Computed values

compound  space group  case  theory  remark  lowest principal value of the saddle's elastic dipole less the ground state's orientation average (positive if it expands the crystal) [eV]  middle principal value of the saddle's elastic dipole less the ground state's orientation average (positive if it expands the crystal) [eV]  highest principal value of the saddle's elastic dipole less the ground state's orientation average (positive if it expands the crystal) [eV]
bixbyite In2O3  Ia-3, no. 206  hafnium–vacancy pair moving on the indium sublattice, path: the lowest for long-range travel, charge -2  PBEsol  not checked against measurements  -12.0  0.4  3.9
CuAu-I ordered In0.5Ga0.5As  -  antimony–vacancy pair moving on the arsenic sublattice, an ordered alloy, path: the lowest for long-range travel, charge +1  r2SCAN  a rival form or path lies close; not checked against measurements  -6.8  2.1  5.3
Al  -  B(i) diffusion, path: the lowest for long-range travel  PBEsol  this method missed its lab check  -3.0  -0.3  10.3
quartz (SiO2)  P3221, no. 154  Ga(i) diffusion, path: the lowest for long-range travel along one line, charge +3  HSE06  a rival form or path lies close; a loosely converged saddle; not checked against measurements  -5.3  -3.1  2.2
Rh  -  niobium–vacancy pair moving on the rhodium sublattice, path: the lowest for long-range travel  r2SCAN  a rival form or path lies close; the same calculation in PBEsol missed its lab check  -1.7  3.7  13.9
4H-SiC  -  Ar(i) diffusion, path: the lowest for long-range travel within one plane, charge 0  PBEsol  not checked against measurements  -3.9  4.8  9.9
body-centered cubic Ta  -  gold–vacancy pair moving on the tantalum sublattice, path: the lowest for long-range travel  r2SCAN  the same calculation in PBEsol missed its lab check  0.2  3.5  3.5
Si  -  La(i) diffusion, path: the lowest for long-range travel, charge +3  PBEsol  a change of spin could lower the barrier; the same calculation in r2SCAN missed its lab check  -5.1  -4.7  8.5